First-principles data

With r2SCAN, we obtain for CrPSe (P213) an electron effective mass of 1.80 electron masses.